Computed values

formula	case	functional	remark	Zr 3d5/2 binding energy (referenced to the vacuum level of the adsorbate-free surface, calibrated to one measured line) [eV]
hydroxylated m-ZrO2(-111) slab with 4.5 bridge-bonded OH per nm² of surface	surface Zr atom (bonded to 6 O; 1.8 Å below the adsorbate-free surface's top heavy atom) beside intact adsorbed GaEt3, areal coverage of 0.75 per square nanometer	HSE06 ΔSCF on r2SCAN+rVV10 geometries	its lab check passed, but had no case like this; its calibration, in a metal, may not carry over; a bond of the surface opens; less sure for a transition metal in a compound	186.19